Simulation summary

| compound | symmetry | system | method | formation energy [eV/atom] | measured |
|---|---|---|---|---|---|
| Hf3Ti2BeSb3 | P63/mcm, #193 | NSP calculation | r²SCAN+rVV10 | -0.63 | - |
| ZnTiN2 | I-42d | - | HSE06 | -0.95 | - |
| In2Se3 | R-3m | - | HSE06+D3 | -0.62 | In2Se3 (phase not stated): formation enthalpy = -345.6 kJ/mol (298 K) |
| Y3Si6N11 | P4bm | - | r2SCAN | -1.53 | - |